Crystal & System & Method & Remark & Nuclear quadrupole coupling constant C_Q of ¹⁷O [MHz] & Quadrupole asymmetry parameter η \\
\hline
InGaZnO4 quenched into the amorphous state at 3 K ps⁻¹ & O atom (bonded to 1 In, 2 Ga and 1 Zn; 2.75 Å from the defect) at interstitial H (charge +1; as a hydroxyl; nearest metals Ga at 2.5 Å, Ga at 2.6 Å, In at 2.6 Å, In at 2.7 Å and In at 2.7 Å) & r²SCAN & such values missed their lab check; a learned potential made the glass & 2.49 & 0.60 \\